Calculations on ordered W0.5Mo0.5O3 (P4/n) (+1.5% (001) biaxial strain) with DFT (PBE) yield a computed band gap of 0.2 eV.

Calculations on Ca4ZnO5 (I4/mmm) with DFT-LDA yield an enthalpy of formation of -2.9 eV/atom.

With DFT (PBEsol), we obtain for calcite-type gallium orthoborate (remark: without LO-TO splitting) a top zone-centre optical mode of 1232 1/cm.

With PET-OMAD-S (machine-learned potential), we obtain for Li2AgAl (F-43m) (lattice parameters set to Li2AgIn values) an isotropic shear modulus μ (Hill approximation) of 19.87 GPa, a polycrystalline Young's modulus (Hill) of 49.13 GPa, an elastic modulus C11 of 42.42 GPa, an elastic modulus C12 of 25.43 GPa, an elastic modulus C44 of 34.67 GPa and a Poisson's ratio from the Hill-averaged bulk and shear moduli of 0.237.